{"formula": "Sr7Bi23O40", "sg": "C2/m", "xc": "Meep, on r2SCAN+rVV10", "extinction ratio of the wire grid at 365 nm [dB]": 6.2, "365 nm transmittance as a wire-grid polarizer [%]": 84}
{"formula": "tiemannite (mercuric selenide)", "xc": "Meep, on r2SCAN+rVV10", "extinction ratio of the wire grid at 365 nm [dB]": 14.2, "365 nm transmittance as a wire-grid polarizer [%]": 69}
{"formula": "HfGeVO6", "sg": "P2/c", "case": "gap: HSE06, wavelength: 365, period: 100, width: 30, height: 150", "xc": "Meep, on r2SCAN+U with the gap of HSE06", "extinction ratio of the wire grid at 365 nm [dB]": 1.3, "365 nm transmittance as a wire-grid polarizer [%]": 93}
{"formula": "Pd5Si", "sg": "C2/m", "xc": "Meep, on r2SCAN", "extinction ratio of the wire grid at 365 nm [dB]": 22.2, "365 nm transmittance as a wire-grid polarizer [%]": 65}
{"formula": "Co2NbGa", "sg": "F-43m", "xc": "Meep, on r2SCAN", "extinction ratio of the wire grid at 365 nm [dB]": 33.0, "365 nm transmittance as a wire-grid polarizer [%]": 66}
{"formula": "Nb4CrSi3", "sg": "I4/mcm", "case": "gap: HSE06, wavelength: 365, period: 100, width: 30, height: 150", "xc": "Meep, on PBEsol", "extinction ratio of the wire grid at 365 nm [dB]": 35.6, "365 nm transmittance as a wire-grid polarizer [%]": 65}
{"formula": "PdTi3Se6", "sg": "R-3", "xc": "Meep, on r2SCAN+rVV10", "extinction ratio of the wire grid at 365 nm [dB]": 23.6, "365 nm transmittance as a wire-grid polarizer [%]": 66}
{"formula": "geikielite (magnesium metatitanate)", "sg": "R-3", "xc": "Meep, on r2SCAN+U with the gap of HSE06", "extinction ratio of the wire grid at 365 nm [dB]": 0.0, "365 nm transmittance as a wire-grid polarizer [%]": 96}
{"formula": "Sr3Zn2Ga3", "sg": "Cmcm", "xc": "Meep, on r2SCAN", "extinction ratio of the wire grid at 365 nm [dB]": 24.8, "365 nm transmittance as a wire-grid polarizer [%]": 66}
{"formula": "Fe5Ge", "sg": "P-3m1", "xc": "Meep, on r2SCAN", "extinction ratio of the wire grid at 365 nm [dB]": 32.1, "365 nm transmittance as a wire-grid polarizer [%]": 66}
{"formula": "Ti3InN", "sg": "Pm-3m", "case": "gap: HSE06, wavelength: 365, period: 100, width: 30, height: 150", "xc": "Meep, on PBEsol", "extinction ratio of the wire grid at 365 nm [dB]": 25.4, "365 nm transmittance as a wire-grid polarizer [%]": 65}
{"formula": "NbMoTe4", "sg": "P-6m2", "case": "gap: HSE06, wavelength: 365, period: 100, width: 30, height: 250", "xc": "Meep, on r2SCAN", "extinction ratio of the wire grid at 365 nm [dB]": 66.5, "365 nm transmittance as a wire-grid polarizer [%]": 45}
{"formula": "Ti4MnRu3", "sg": "P4/mmm", "xc": "Meep, on r2SCAN", "extinction ratio of the wire grid at 365 nm [dB]": 43.4, "365 nm transmittance as a wire-grid polarizer [%]": 63}
{"formula": "La2MgNiO6", "sg": "R-3", "xc": "Meep, on r2SCAN+U with the gap of HSE06", "extinction ratio of the wire grid at 365 nm [dB]": 8.8, "365 nm transmittance as a wire-grid polarizer [%]": 83}
{"formula": "Li3Mn3Ti2O10", "sg": "P-1", "xc": "Meep, on r2SCAN+U with the gap of HSE06", "extinction ratio of the wire grid at 365 nm [dB]": 0.1, "365 nm transmittance as a wire-grid polarizer [%]": 96}
{"formula": "Ca2TiWO6", "sg": "P2_1/c", "xc": "Meep, on r2SCAN+U with the gap of HSE06", "extinction ratio of the wire grid at 365 nm [dB]": 1.0, "365 nm transmittance as a wire-grid polarizer [%]": 94}
{"formula": "AlTa2Se6", "sg": "C2/m", "xc": "Meep, on r2SCAN+rVV10", "extinction ratio of the wire grid at 365 nm [dB]": 10.9, "365 nm transmittance as a wire-grid polarizer [%]": 74}
{"formula": "Sc8TiN6", "sg": "R-3", "xc": "Meep, on r2SCAN", "extinction ratio of the wire grid at 365 nm [dB]": 8.4, "365 nm transmittance as a wire-grid polarizer [%]": 69}
{"formula": "Sc3Mo4", "sg": "I4/mmm", "xc": "Meep, on r2SCAN", "extinction ratio of the wire grid at 365 nm [dB]": 37.7, "365 nm transmittance as a wire-grid polarizer [%]": 65}
{"formula": "HoFe2B2", "sg": "I4/mmm", "xc": "Meep, on r2SCAN", "extinction ratio of the wire grid at 365 nm [dB]": 28.1, "365 nm transmittance as a wire-grid polarizer [%]": 65}
{"formula": "MnPt7", "sg": "P4/mmm", "xc": "Meep, on r2SCAN", "extinction ratio of the wire grid at 365 nm [dB]": 27.6, "365 nm transmittance as a wire-grid polarizer [%]": 71}
{"formula": "Sc5Zr3N8", "sg": "R-3m", "xc": "Meep, on r2SCAN", "extinction ratio of the wire grid at 365 nm [dB]": 8.5, "365 nm transmittance as a wire-grid polarizer [%]": 79}
{"formula": "PdSiS3", "sg": "C2/m", "xc": "Meep, on r2SCAN with the gap of HSE06", "extinction ratio of the wire grid at 365 nm [dB]": 4.4, "365 nm transmittance as a wire-grid polarizer [%]": 89}
{"formula": "ScOsGe", "sg": "P-62m", "xc": "Meep, on r2SCAN", "extinction ratio of the wire grid at 365 nm [dB]": 45.6, "365 nm transmittance as a wire-grid polarizer [%]": 61}
{"formula": "BaTlPb2", "sg": "P4/mmm", "xc": "Meep, on r2SCAN", "extinction ratio of the wire grid at 365 nm [dB]": 16.1, "365 nm transmittance as a wire-grid polarizer [%]": 64}
{"formula": "Sc5S7", "sg": "C2/m", "xc": "Meep, on r2SCAN", "extinction ratio of the wire grid at 365 nm [dB]": 22.1, "365 nm transmittance as a wire-grid polarizer [%]": 69}
{"formula": "TaRuSb", "sg": "F-43m", "xc": "Meep, on r2SCAN with the gap of HSE06", "extinction ratio of the wire grid at 365 nm [dB]": 52.6, "365 nm transmittance as a wire-grid polarizer [%]": 56}
{"formula": "ZnInGeAs3", "sg": "I-42d", "xc": "Meep, on r2SCAN with the gap of HSE06", "extinction ratio of the wire grid at 365 nm [dB]": 25.1, "365 nm transmittance as a wire-grid polarizer [%]": 66}
{"formula": "α-WB", "sg": "I41/amd", "xc": "Meep, on r2SCAN", "extinction ratio of the wire grid at 365 nm [dB]": 27.9, "365 nm transmittance as a wire-grid polarizer [%]": 66}
{"formula": "G-phase Nb6Co16Si7", "xc": "Meep, on r2SCAN", "extinction ratio of the wire grid at 365 nm [dB]": 31.1, "365 nm transmittance as a wire-grid polarizer [%]": 67}
{"formula": "NpNi4Pt", "sg": "F-43m", "xc": "Meep, on r2SCAN", "extinction ratio of the wire grid at 365 nm [dB]": 27.4, "365 nm transmittance as a wire-grid polarizer [%]": 66}
{"formula": "Sc5HfC4", "sg": "C2/m", "xc": "Meep, on r2SCAN", "extinction ratio of the wire grid at 365 nm [dB]": 19.4, "365 nm transmittance as a wire-grid polarizer [%]": 66}